{"compound": "NaAlP2SeS5", "space_group": "P1", "method": "rVV10", "remark": "doubtful", "mh* (harmonic average over directions) [m0]": 1.302}
{"compound": "ordered ZnS0.8Se0.2", "space_group": "I-4, #82", "method": "Stillinger-Weber (force field)", "mean atomic volume [Å³/atom]": 20.6}
{"compound": "Ca2SnGeS4", "space_group": "P2/m", "system": "on the lattice of Ca2SnGeSe4", "method": "SevenNet-l3i5 (machine-learned potential)", "remark": "without LO-TO splitting", "maximum zone-center phonon frequency (no LO-TO splitting) [cm⁻¹]": 218}
{"compound": "La2CuC", "space_group": "Immm, #71", "method": "optB88-vdW", "electronic DOS in a window of about ±0.2 eV centered on the Fermi energy [states/eV per atom]": 0.863, "mean Fermi speed [10⁵ m/s]": 3.002}
{"compound": "ScInZnSe3", "space_group": "Cmcm, #63", "method": "r²SCAN+rVV10", "mh* (harmonic average over directions) [m0]": 0.984}
{"compound": "Ca2LaTaO6", "space_group": "C2/m, #12", "system": "under +1.12% shear between [100] and [010]", "method": "PBEsol", "remark": "without LO-TO splitting", "maximum zone-center phonon frequency (no LO-TO splitting) [cm⁻¹]": 762}
{"compound": "LiRh2In", "space_group": "Fm-3m", "method": "HSE06", "electronic DOS in a window of about ±0.2 eV centered on the Fermi energy [states/eV per atom]": 0.439, "mean Fermi speed [10⁵ m/s]": 8.109}
{"compound": "ordered Hg0.5Cd0.5Se0.75Te0.25", "space_group": "Pm, #6", "method": "LDA", "remark": "without LO-TO splitting", "maximum zone-center phonon frequency (no LO-TO splitting) [cm⁻¹]": 197}